First-principles data

BaCa3Ru4O12 (Pm)
functional: r2SCAN
calculated band gap Eg: 0.0 eV

TaVB4 (No. 191), (11-20) face, 6.1 Å film
functional: optB88-vdW
remark: doubtful: it includes the strain energy of another functional's geometry
specific surface energy: 2.9 J m⁻²

Pd2Au6Al, (100) surface slab, about 14 Å thick (on the ordered crystal's own axes)
functional: AM05
E_vac − EF: 4.9 eV

Ta3Mo3C4N2 (P2)
functional: r2SCAN
V/N: 11 Å³ per atom

SrCa3Cu4 (No. 156), (11-20) face, 4.2 Å film
functional: HISS
remark: doubtful
DOS within ~0.2 eV of EF: 0.418 states/eV per atom

Ni3Bi2Se2 (I213), P substituting for Se, 1 in 8
functional: r2SCAN
ΔE_sub: 0.4 eV

Sc6FeSe2 (No. 189)
functional: PBEsol
V/N: 19 Å³ per atom

MnCoPd3Ni3 (No. 99), Zn replacing Ni (next to 2 Co, 2 Mn, 6 Ni and 2 Pd), 1 in 12
functional: AM05
remark: doubtful: it includes the strain energy of another functional's geometry
ΔE_sub: -0.4 eV

Na2LiRhH6 (No. 164), neutral Li interstitial, 60-atom cell
functional: rev-vdW-DF2
calculated width of the largest electronic gap close to EF: 2.747 eV
calculated HOMO-LUMO gap: 0.000 eV

FeN2 (iron dinitride) (No. 58), (010) face, 11.4 Å film
functional: r2SCAN
E_vac − EF: 3.8 eV

W3SeS4Te (No. 8)
functional: LC-ωPBE
calculated band gap Eg: 5.4 eV

V7Ru (Im-3m), neutral V vacancy (next to 8 V), 32-atom cell
functional: r2SCAN+SOC
DOS within ~0.4 eV of EF: 1.184 states/eV per atom

Ba4Rh2AuZn (No. 187), neutral Zn on the Au site, 32-atom cell, from the pure elements
functional: PBEsol
formation enthalpy: 0.0 eV

RhCoNi2Ag2 (P1)
functional: PBEsol
a-axis length: 2.663 angstrom
b: 5.116 angstrom
cell length c: 6.212 angstrom
mass per unit volume: 10.43 g cm⁻³
mean NN distance: 2.495 angstrom
mean bond length at the Co site for 12-fold coordination: 2.609 angstrom

Zr8Bi (I4/mmm), (001) surface, 6.3 Å film
functional: r2SCAN+SOC
E_vac − EF: 3.6 eV

Zr3NbAl2C2 (No. 156), neutral Zr on the Nb site, 32-atom cell, from the pure elements
functional: LDA
remark: doubtful: it includes the strain energy of another functional's geometry
formation enthalpy: -0.6 eV